gas-phase dissociative electron attachment e⁻ + MgH(OiPr) → Mg(OiPr) + H⁻ by r²SCAN-D4//ωB97X-D3(BJ) (remark: not checked against measurements) => thermodynamic threshold (T = 0 K) 2.14 eV
V_O defect in amorphous InGaZnO4 generated with a cooling rate of 270 K/ps, 168-atom sample no. 6, Fermi level at the conduction band minimum, against ½O2 by HSE06 (relaxed in HSE06) (remark: a learned potential made the glass; not checked against measurements) => formation energy of the most favorable site in the +2 charge state 2.04 eV, formation energy of the most favorable site in the 0 charge state 2.33 eV
intermediate species formed as TaBr5 and N2H4 undergo gas-phase protonolysis to Ta(NH2NH)Br4 and HBr, singlet, whose only reacting bonds are the old H-N and the new Ta-N by PW6B95-D3(BJ)//ωB97X-D3(BJ) (remark: not checked against measurements) => enthalpy relative to the separated reactants at 298 K -43.4 kJ mol⁻¹
otherwise Cl-covered Ge(001)-2×1, reaction H* + H* → H2(g) (recombinative desorption) at the two atoms of one dimer (Ge-H and Ge-H), 2.56 nm² cell by HSE06-D3(BJ)//r²SCAN+rVV10 (remark: not checked against measurements) => energy of reaction to the separated products 1.39 eV, reaction energy, final state = products on the surface before desorption 1.23 eV, desorption energy of the gaseous product 0.16 eV
an adlayer of CH3 on Al/Ni-terminated NiAl(110), 0.94 nm² cell by rev-vdW-DF2 (remark: lies above a mixture of thinner and denser layers in rev-vdW-DF2) => WF at 3.2 per nm² 4.30 eV, mean Bader charge per adsorbate at 3.2 per nm² -0.61 e, WF at 5.3 per nm² 4.12 eV, mean Bader charge per adsorbate at 5.3 per nm² -0.61 e, WF at 6.4 per nm² 3.91 eV, mean Bader charge per adsorbate at 6.4 per nm² -0.62 e
amorphous In-Ga-Zn-O (In:Ga:Zn = 1:2:1), O atom (bonded to 2 In, 1 Ga and 1 Zn; 3.85 Å from the defect) at interstitial H (charge -1; as a hydroxyl; nearest metals Ga at 2.4 Å, In at 2.5 Å, Ga at 2.8 Å, Ga at 2.9 Å and In at 3.0 Å) by LAK on r²SCAN geometries (remark: such values missed their lab check; a learned potential made the glass; it may ionize in a larger cell; metals trap two of the electrons, and in HSE06 such forms are almost never as stable as charge +1; includes a lasting rearrangement of the glass) => ¹⁷O quadrupole coupling constant (C_Q) -1.91 MHz
elementary step MoF6(ads) + Si(ads) → MoF5(ads) + SiF(ads) on the Si-terminated (110) surface of Mo5Si3 by rev-vdW-DF2 (remark: this method puts whole depositions too far uphill) => surface reaction energy ΔE, each adsorbate in its own cell -1.90 eV
(101)-oriented α-cristobalite SiO2 with a single-silanol surface concentration of 4.9 × 10¹⁴ cm⁻², C atom (in C4H14N3Zr; bonded to 3 H and N; one of 4 alike) of the adsorbed product of the step O-Zr(NMe2)3* + NH3 → O-Zr(NH2)(NMe2)2* + HNMe2 (earlier: Zr(NMe2)4 binds at O-H and loses NMe2 as HNMe2), coverage 0.61 per nm² by r²SCAN+rVV10 (remark: the product may have lower forms) => minimum bond distance r_min(C–H) 1.09 angstrom, distance from C to its farthest bonded H neighbor 1.10 angstrom, bonded C–N distance 1.45 angstrom, height h above the top non-H atom of the adsorbate-free slab 2.3 angstrom
gaseous IrCp(CO)(NMe3), name: carbonyl(cyclopentadienyl)(trimethylamine)iridium by ωB97M-V//ωB97X-D3(BJ) (remark: not checked against measurements) => ionisation energy (vertical) 6.09 eV, adiabatic ionization potential 5.87 eV, electron affinity (adiabatic, anion in loosely held pieces) 0.10 eV, anion VDE (anion is a weakly bound complex of fragments) 1.84 eV
all-amorphous Al2O3-on-InGaZn4O7 stack, model's 21 Al atoms bonded to five O in the amorphous Al2O3 in a stack by PBEsol on HSE06 geometries (remark: atoms' shifts narrowly missed their lab check; one small model of the interface; the frozen core made Al's shifts 12% off in test molecules) => site-averaged Al 2p XPS binding energy shift from the mean peak position inside the amorphous Al2O3 (initial-state approximation) 0.12 eV, lowest initial-state Al 2p BE shift with respect to the average line position inside the a-Al2O3 -0.37 eV, maximum initial-state Al 2p core-level shift relative to the mean line inside the amorphous Al2O3 0.37 eV
the second intermediate in the aqueous cleavage of the Si-O bond of SiF3-OSi(OH)3 (a cluster model of SiO2) by HF with acetic acid, 3 further explicit waters, etchant at 1 mol/L, its parts already together, associative path; at this point: adduct by ωB97M-V/SMD//B3LYP-D4 => Si(central)–O(leaving) Wiberg index 0.57, intrinsic atomic orbital partial charge on the central silicon atom 1.98 e, IAO-derived partial atomic charge on the O being displaced -1.04 e
pair of neutral Ga and Bi atoms in vacuum, lowest electronic state found by scalar-relativistic r²SCAN => E(next) − E(lowest) for the electron configurations found at R = 0.35 Å 0.24 eV, E(next) − E(lowest) for the electron configurations found at R = 0.4 Å 0.80 eV, E(next) − E(lowest) for the electron configurations found at R = 0.45 Å 0.87 eV, E(next) − E(lowest) for the electron configurations found at R = 0.5 Å 0.19 eV, E(next) − E(lowest) for the electron configurations found at R = 0.6 Å 0.03 eV, E(next) − E(lowest) for the electron configurations found at R = 0.7 Å 0.72 eV
Ru(C6H6)(ads) on Ru(10-15) by rev-vdW-DF2 => net charge of the adsorbed species by Bader analysis -0.19 e, ΔΦ upon adsorption (1 adsorbate per 1.35 nm²) -0.64 eV, maximum harmonic vibrational wavenumber of the adsorbate 3079 cm^-1
orthorhombic NiSi (111) (space group Pnma, No. 62), outer planes as cut: Si/Ni/Ni/Si at depths of 0.0/0.7/1.0/1.7 Å, axes: 5.2 × 3.4 × 5.6 Å by r²SCAN+rVV10//rev-vdW-DF2 (remark: not checked against measurements; the surface reconstructs far from this termination) => specific surface energy 2.17 J m-2
Si(100)-2×1 fully covered by Cl-Si-Si-Cl dimers, one impact of a neutral 25 eV Ar atom, incident along the normal, on a line that passes 0.51 Å from Cl 1.9 Å above the top and 0.27 Å from Si at the top, slab at 0 K, depths below the host's highest atom, negative above it by r²SCAN molecular dynamics (remark: one trajectory, not a mean) => lattice kinetic energy of the slab at time 284 fs 8.63 eV, lattice kinetic energy of the slab at time 452 fs 6.36 eV
antiparallel bilayer SnS2 halfway between the AbC AcB and AbC BaC stackings, at -2% biaxial strain, sites lettered from the bottom, anions in capitals by DFT-LDA (remark: not checked against measurements) => relative energy ΔE (reference: AbC AcB stacking) 18.71 meV per unit cell, van der Waals gap (distance between facing atomic planes) 2.991 angstrom
the reaction CF3CCHC(CF3)O* → CF3CCHC(CF2)O* + F* on Al-terminated θ-CuAl2(001) by harmonic transition-state theory on rev-vdW-DF2 (remark: this method missed its lab check on barriers; the surface itself rearranges) => log₁₀ of the forward rate constant kf (s⁻¹) at 200 °C 9.9, log₁₀ of the forward rate constant kf (s⁻¹) at 300 °C 10.5, log₁₀ of the forward rate constant kf (s⁻¹) at 400 °C 10.9
CH3C(CH2)NC(CH3)NC(CH2)CH2(ads) → CH3C(CH)NC(CH3)NC(CH2)CH2(ads) + H(ads) on the Cu(111) surface by rev-vdW-DF2 => TS C···H distance (bond cleavage) 1.77 angstrom, TS imaginary mode frequency with a frozen slab (absolute value) 1036 cm^-1, net Bader charge on the adsorbate in the activated complex -0.91 e, ZPE(TS) − ZPE(reactant state) -0.16 eV
O interstitial in amorphous In-Ga-O (In:Ga = 1:1), at a site where it rests at charge 0 as a peroxide ion, with O bonded to Ga at 1.92 Å, Ga at 2.08 Å, In at 2.56 Å, and O bonded to Ga at 2.07 Å, In at 2.12 Å by r2SCAN meta-GGA (remark: a learned potential made the glass; not checked against measurements, and a related check on crystals missed; one site in one model) => ε(−2/0) − Ev 1.22 eV
amorphous In-Ga-Zn-O (In:Ga:Zn = 3:2:1), O atom (bonded to 2 In, 1 Ga and 1 Zn at 1.86 to 2.23 Å), defect-free, quenched sample 1 by r²SCAN with semicore states (remark: such values missed their lab check; a learned potential made the glass) => ¹⁷O quadrupole coupling constant (C_Q) -1.47 MHz
CH3C(CH)CH2(ads) → CH3C(CH)CH(ads) + H(ads) on the Mo(110) surface by rev-vdW-DF2 (remark: not checked against measurements) => surface reaction energy ΔE, each adsorbate in its own cell -0.44 eV
amorphous Al2O3 film with TiN(001) top and bottom electrodes and 5.2 × 10¹⁴ cm⁻² of extra oxygen, O atom (bonded to 3 Al at 1.78 to 1.82 Å; 2.7 Å from the defect's centre; 3.8 Å into the amorphous Al2O3 from the electrode's outer plane) at an O vacancy (3.9 Å into the amorphous Al2O3 from the electrode's outer plane) in a stack by r²SCAN ΔSCF (remark: atoms' shifts narrowly missed their lab check; one small model of the interface; the stack has a lower, rebuilt form; the oxide's binding energies are probably too high) => O 1s BE (vs. EF, calibrated to one measured line) 531.78 eV
amorphous Si3N4 with 4.3 NH2 and 4.3 NH per nm², C atom (in C2H6In; bonded to 3 H and In; one of 2 alike) of reacted InMe3 (split into C2H6In (on N) and CH3 (on Si)), coverage 0.86 per nm² by r²SCAN ΔSCF on r²SCAN+rVV10 geometries (remark: not checked against measurements; one small patch, and a learned potential made the glass; the surface is metastable, as it has a lower form; other products may be lower) => C 1s core-level shift relative to C bonded to 3 H and In in gas-phase InMe3 -1.33 eV, initial-state part of the C 1s shift (relative to C bonded to 3 H and In in gaseous InMe3) -0.23 eV, final-state (screening) part of the C 1s shift (relative to C bonded to 3 H and In in gaseous InMe3) -1.10 eV
gas-phase reaction GeMe(OMe)3 → GeMe(OMe)2 + OMe by CCSD(T)//PBE0-D3(BJ) (remark: not checked against measurements) => bond dissociation energy at 298 K (as an enthalpy) 399.9 kJ mol⁻¹